How well do first-principles methods describe orthorhombic Cs2SO4?

Bulk modulus. Calculations give 27 GPa with r2SCAN. Measurements give 28.4 GPa.

Density. Calculations give 4.23 g/cm³ with r2SCAN and 4.28 g/cm³ with r²SCAN0. Measurements give 4.243 g/cm³ (298 K), 4.24 g/cm³ (288 to 298 K), 4.2523 g/cm³ (orthorhombic, single crystal, 273 K) and 4.2 g/cm³ (298 K).

Formation energy. Calculations give -2.066 eV/atom with r²SCAN0, -2.016 eV/atom with vdW-DF3-opt2, -1.932 eV/atom with MS2, -1.975 eV/atom with rVV10, -1.939 eV/atom with HSE06, -2.198 eV/atom with LDA, -2.043 eV/atom with r2SCAN, -2.08 eV/atom with SCAN, -1.986 eV/atom with vdW-DF-cx, -1.927 eV/atom with B3LYP, -1.95 eV/atom with PBE+D3, -1.966 eV/atom with PBEsol, -1.861 eV/atom with PBE and -1.945 eV/atom with PBE0. Experiment gives -1443 kJ/mol, or -2.1366 eV/atom (formation enthalpy, 298 K), -1410.2 kJ/mol, or -2.088 eV/atom (formation enthalpy, 298 K), -339.38 kcal/mol, or -2.1024 eV/atom (formation enthalpy, II, single crystal) and -1419 kJ/mol, or -2.101 eV/atom (formation enthalpy, orthorhombic H1_6, 298 K).